Computed values

With PET-OMat-S (machine-learned potential), we obtain for Sc<sub>2</sub>Ge<sub>2</sub>Se<sub>3</sub>S<sub>2</sub> (P-3m1, trigonal) (remark: doubtful: it includes the strain energy of another functional's geometry) an excess enthalpy over a mechanical mixture of P-3m1 Sc<sub>2</sub>Ge<sub>2</sub>Se<sub>5</sub> and P-3m1 Sc<sub>2</sub>Ge<sub>2</sub>S<sub>5</sub> of 19.95 meV/atom.